Simulation summary

Within r²SCAN+rVV10, the reaction O-H* + Hf(OiPr)4 → O-Hf(OiPr)3* + iPrOH (Hf(OiPr)4 = tetraisopropoxohafnium) at a full inhibitor layer of acetic acid (bound by AcOH + OH* → C2H3O2* + H2O; 3.4 per nm²), less one molecule per cell, on a-SiO₂ slab with 4.1 surface OH per nm² (in-plane cell area 1.45 nm²) (remark: an unconfirmed saddle; one patch of a glass that a learned potential made; the slab has a lower form) is found to have a reacting H-O distance at the transition state (shorter of two) of 1.15 Å, a reacting H-O distance at the transition state (longer of two) of 1.28 Å, a reacting Hf-O distance at the transition state (shorter of two) of 2.10 Å and a reacting Hf-O distance at the transition state (longer of two) of 2.34 Å.